First-principles data

Calculations on Al2GaAs3 (I-4m2) (+1% uniaxial deformation along [001]) with GGA-PBEsol yield a strain energy per atom of 0.519 meV/atom and a uniaxial stress σ (positive in tension) of 0.755 GPa.
With Stillinger-Weber (force field), we obtain for Zn4CdSe5 (R3m) (under biaxial strain of -1.5% in the (0001) plane) a strain energy per atom of 4.059 meV/atom and an average in-plane stress (σxx + σyy)/2 (tensile > 0) of -1.797 GPa.
With r2SCAN+D3(BJ), we obtain for Zn2SeTe (P-4m2) (+1.5% uniaxial deformation along [001]) a strain energy per atom of 0.857 meV/atom and a uniaxial stress σ (positive in tension) of 0.719 GPa.
Calculations on PtHf2S6 (P-3m1) (+2% uniaxial deformation along [11-20]) with r2SCAN+D3(BJ) yield a strain energy per atom of 3.957 meV/atom and a uniaxial stress σ (positive in tension) of 2.982 GPa.